SiClN(CH3)2* → SiN(CH3)2* + Cl* on the Ni/Si-terminated NiSi(010) surface (lattice parameters b < a < c) by optB88-vdW//rev-vdW-DF2 (remark: not checked against measurements) => reaction energy with each species adsorbed separately 0.12 eV